Simulation summary

Q: What does PBEsol ΔSCF on r²SCAN+rVV10 geometries give for a surface Ru atom (bonded to 9 Ru, and to Ga of the adsorbate; level with the adsorbate-free surface's top heavy atom; one of 3 alike) beside reacted GaMe3 (split into CH3Ga (on Ru) and 2 × CH3 (on Ru)) on adsorbate-free Ru(0001) (at a coverage of 0.99/nm²) (remark: its lab check passed, but had no case like this; other products may be lower)?
A: The Ru 3d5/2 BE (vs. EF, one-point calibration to experiment) is 279.62 eV and the Ru 3d5/2 CLS relative to the substrate component is -0.37 eV.